Computed values

With ωB97M-V//r2SCAN+rVV10, we obtain for the reaction Mo(CO)6 → Mo(CO)5* + CO at a full inhibitor layer of benzotriazole (bound by benzotriazole + NH2* → C6H4N3* + NH3; 3.4 per nm²) on non-crystalline Si3N4 with 4.3 surface NH2 and 4.3 surface NH per square nanometer (simulation cell cross-section 1.16 nm²) (remark: not checked against measurements; its edge-sharing tetrahedra may be unusually reactive; one patch of a glass that a learned potential made; the slab has a lower form) a reaction energy before product desorption, relative to the separated reactants of 0.84 eV and an overall energy change of reaction from isolated reactants to isolated products of 0.95 eV.
With r2SCAN+rVV10, we obtain for the reaction Ta-O + H2O → Ta-OH + H-O of one molecule with one Ta-O bond in a-Ta2O5 (a single typical 2.07 Å bond between the attacked Ta (bound to 6 O) and the leaving O (bound to 3 Ta, angles to the bond 106° and 106°)) (remark: this method missed its lab check on reaction energies; a learned potential made the glass; other bonds change too; the search is unsure in glasses with a metal; the attacked bond doesn't fully break) a reaction energy ΔE referenced to the isolated molecule and the bare glass, negative if favorable of 0.42 eV.
Calculations on the reaction Mo(Cp)* + H* → Mo* + CpH* on Si-terminated hexagonal MoSi2(10-11) with r2SCAN+rVV10//rev-vdW-DF2 (remark: this method puts whole depositions too far uphill) yield a ΔE_r (each adsorbed species calculated separately) of 2.20 eV.
Calculations on the reaction H* + H* → H2(g) (recombinative desorption) at the two atoms of one dimer (Si-H and Si-H) on otherwise clean Ge(001)-(2×1) with a Si top layer (periodic surface cell, 2.56 nm²) with rev-vdW-DF2//r2SCAN+rVV10 (remark: not checked against measurements) yield a reaction energy including product desorption of 1.76 eV, a reaction energy with products still adsorbed of 1.71 eV and a desorption energy of the gas-phase product of 0.05 eV.
With optB88-vdW//rev-vdW-DF2, we obtain for the reaction CHCHCHC* + O* → CCHCHC* + OH* on Rh(211) (remark: not checked against measurements) a ΔE_r (each adsorbed species calculated separately) of -0.12 eV.
Calculations on SiH3SiH2SiH2* decomposition to SiH2SiH2* + SiH3* on an Si-terminated PtSi(011) slab with axes labelled so that b < a < c with optB88-vdW//rev-vdW-DF2 (remark: not checked against measurements) yield a ΔE_r (each adsorbed species calculated separately) of -1.29 eV.
Calculations on the reaction Ru(EtCp)(dmpd)* + O* → Ru(CH3C(CH)CHC(CH2)CH3)(EtCp)* + OH* on Ru(0001) (dmpd: 2,4-dimethylpentadienyl) with rev-vdW-DF2 (remark: this method puts whole depositions too far uphill; an adsorbed state has a lower form, perhaps behind a barrier) yield a ΔE_r (each adsorbed species calculated separately) of -2.22 eV.
Calculations on the reaction P-O + NH3 → P-NH2 + H-O of one molecule with one P-O bond in P-doped amorphous SiO2 (PSG) with eight Si atoms for every P atom (simulation cell Si32P4O74) (site-averaged over 3 representative bonds) with r2SCAN+rVV10 (remark: this method missed its lab check on reaction energies; the glass is a bond-switching model) yield a reaction energy ΔE referenced to the isolated molecule and the bare glass, negative if favorable of 0.23 eV.
With rev-vdW-DF2//r2SCAN+rVV10, we obtain for the reaction C2H5S* → C2H4 + SH* at a full inhibitor layer of ethanethiol (bound by EtSH → C2H5S* + ½ H2; 6.1 per nm²) on bare W(110) slab (simulation cell cross-section 1.48 nm²) (remark: r2SCAN+rVV10 missed its lab check on layers' densities and losses) a reaction energy ΔE, products fully separated of 1.26 eV.
Calculations on the reaction Co(CH3NC(CH3)NCH2)* → Co* + CH3NC(CH3)NCH2* on Co/Si-terminated CoSi(100) precovered with 6.8 SiCl per nm² (1.17 nm² cell) with rev-vdW-DF2 (remark: this method puts whole depositions too far uphill; the layer rearranges into a higher form than its reference, and a lower one may exist; an adsorbed state may be short-lived; the layer has a lower arrangement that the search missed) yield a ΔE_r (each adsorbed species calculated separately) of -0.49 eV.
Calculations on the reaction AlH(dmap)* → Al(dmap)* + H* on Al/Ni-terminated NiAl(110) (dmap: 1-dimethylamino-2-propoxide) with optB88-vdW//rev-vdW-DF2 (remark: this method puts whole depositions too far uphill) yield a ΔE_r (each adsorbed species calculated separately) of 0.12 eV.
Calculations on the reaction MoO2Cl2 → MoO2Cl* + Cl* at a full inhibitor layer of (dimethylamino)trimethylsilane (bound by SiMe3(NMe2) + H* → SiC3H9* + C2H7N; 2.5 per nm²) on a-HfO2 (6.7 OH/nm²) (simulation cell cross-section 1.19 nm²) with r2SCAN+rVV10 (remark: not checked against measurements; in the adsorbed product the ligand only bridges to the surface; one patch of a glass that a learned potential made) yield a reaction energy before product desorption, relative to the separated reactants of -0.58 eV.
With optB88-vdW//r2SCAN+rVV10, we obtain for the reaction O-H* + HfI4 → O-HfI3* + HI on a-Al2O3 (7.2 OH/nm²) (simulation cell cross-section 1.11 nm²) (remark: not checked against measurements; one patch of a glass that a learned potential made; other bonds change too; the slab has a lower form) a reaction energy before product desorption, relative to the separated reactants of -1.48 eV, an overall energy change of reaction from isolated reactants to isolated products of -0.94 eV and an E_des of the gaseous product of 0.54 eV.
With rev-vdW-DF2, we obtain for splitting of Al(CH2CHCH2)Cl2* into AlCl2* + CH2CHCH2* on the mixed aluminum/cobalt-terminated CoAl(110) surface (remark: this method puts whole depositions too far uphill) a ΔE_r (each adsorbed species calculated separately) of -0.11 eV.
With r2SCAN+rVV10, we obtain for the reaction Mo(C6H6)2 → C12H11Mo* + H* (by C-H scission) at a full inhibitor layer of bis(dimethylamino)dimethylsilane (bound by SiMe2(NMe2)2 → SiC6H17N2* + ½ H2; 2.0 per nm²), less one molecule per cell, on bare Mo(110) slab (simulation cell cross-section 1.54 nm²) (remark: not checked against measurements; a structure isn't fully relaxed; the inhibitors move aside, over an unknown barrier) a reaction energy before product desorption, relative to the separated reactants of -3.05 eV.
With rev-vdW-DF2, we obtain for splitting of chemisorbed SiHBr into adsorbed SiBr and a hydrogen adatom on Si-terminated TaSi2(10-12) (remark: not checked against measurements; the surface itself rearranges) a ΔE_r (each adsorbed species calculated separately) of -0.20 eV.
Calculations on the reaction SiI3* → SiI2* + I* on Si-terminated ZrSi2(021) (axes c < a < b) with RPBE//rev-vdW-DF2 (remark: not checked against measurements) yield a ΔE_r (each adsorbed species calculated separately) of -0.99 eV.
With RPBE//rev-vdW-DF2, we obtain for the reaction Ir(MeCp)* + H* → Ir* + MeCpH* on Ir(211) (MeCpH: 1-methylcyclopentadiene) (remark: this method puts whole depositions too far uphill) a ΔE_r (each adsorbed species calculated separately) of 0.42 eV.
Calculations on the reaction CCCC* → 2 C2* on Al-terminated γ-TiAl(110) with optB88-vdW//rev-vdW-DF2 (remark: not checked against measurements) yield a ΔE_r (each adsorbed species calculated separately) of 0.03 eV.
Calculations on Al(N(CH3)2)Cl2* → Al(N(CH3)2)Cl* + Cl* on the Al-terminated Al3Ti(110) surface with rev-vdW-DF2 (remark: this method puts whole depositions too far uphill) yield a ΔE_r (each adsorbed species calculated separately) of 0.23 eV.
Calculations on the reaction Bi (adatom) + As (top layer) → Bi (top layer) + As (adatom) (an adatom's exchange into the top layer) on clean GaAs (110) (periodic surface cell, 1.35 nm²) with rev-vdW-DF2//r2SCAN+rVV10 (remark: not checked against measurements) yield a reaction energy ΔE of 0.77 eV.
With rev-vdW-DF2, we obtain for the reaction Al(CH3)2Cl* → Al(CH3)2* + Cl* on Al-terminated θ-CuAl2(001) precovered with 6.8 CH3 per nm² (cell cross-section 1.46 nm^2) (remark: this method puts whole depositions too far uphill; the surface itself rearranges; the layer rearranges into a higher form than its reference, and a lower one may exist) a ΔE_r (each adsorbed species calculated separately) of 0.57 eV.
With rev-vdW-DF2, we obtain for *MoO(NH3)Cl → *MoO(HCl)(NH2) on β-Mo2N(001) (Mo/N termination) (remark: this method puts whole depositions too far uphill) a ΔE_r (each adsorbed species calculated separately) of 2.12 eV.
With r2SCAN+rVV10//rev-vdW-DF2, we obtain for *SiH2I2 → *SiH2I + *I on t-WSi2(112) (tetragonal phase, Si-terminated) (remark: not checked against measurements) a ΔE_r (each adsorbed species calculated separately) of -1.54 eV.